{"compound": "low-density amorphous InGaZnO₄ (5.53 g/cm³)", "system": "Zn atom (bonded to 4 O; 2.40 Å from the defect) at interstitial H (charge -1; as a hydroxyl; nearest metals Zn at 2.4 Å, Zn at 2.5 Å, Zn at 2.6 Å, In at 3.3 Å and Ga at 3.4 Å)", "method": "r2SCAN meta-GGA", "remark": "such values missed their lab check; a learned potential made the glass; it may ionize in a larger cell; metals trap two of the electrons, and in HSE06 such forms are almost never as stable as charge +1; includes a lasting rearrangement of the glass; the sign means little, as η is near 1", "⁶⁷Zn NMR quadrupolar coupling parameter C_Q [MHz]": -14.2, "asymmetry parameter η of the electric field gradient tensor": 0.94}